Calculated properties

At the RPBE on rescaled rev-vdW-DF2 geometries level, Ge in place of one Si atom 0.4 Å below the Si-terminated NbSi2(10-12) surface (remark: the same calculation in rev-vdW-DF2 missed its lab check on pure metals) shows a substitution energy E_sub (Ge on the Si site, elemental solid reference states) of -0.16 eV and a solute segregation energy (zero at the corresponding site 4.1 Å deep, negative where this site is more stable) of -0.62 eV.